First-principles data

| formula | symmetry | theory | result |
|---|---|---|---|
| CrHf2Zn | P4/mmm, #123 | DFT-r2SCAN | calculated band gap E_g 0.00 eV |
| Ni2PuSi2 | I4/mmm, #139 | r2SCAN+SOC | magnetic moment per atom 0.04 μ_B/atom |
| ZrPd5Ga | P4/mmm | SG4 | heat of formation -0.73 eV per atom |
| Co12Mo2TaW | P-6m2, #187 | optPBE-vdW | density of electronic states g(E) within roughly 0.4 eV on either side of the Fermi level 0.916 states/eV per atom; spin polarization near the Fermi level -3.99 %; largest on-site spin moment 0.348 μ_B |